Calculated properties

Crystal  Case  Functional  Remark  ¹¹⁵In C_Q [MHz]  Quadrupolar asymmetry parameter ηQ
amorphous InGaZnO4 of low density (5.24 g/cm³)  In atom (bonded to 5 O; 3.95 Å from the defect) at an O vacancy (charge 0; the missing O was bonded to 2 Ga and 1 Zn; nearest metals Zn at 1.5 Å, Ga at 1.5 Å, Ga at 2.6 Å, In at 3.3 Å and In at 3.8 Å)  r2SCAN  such values missed their lab check, which had only other elements; a learned potential made the glass; includes a lasting rearrangement of the glass  -273  0.50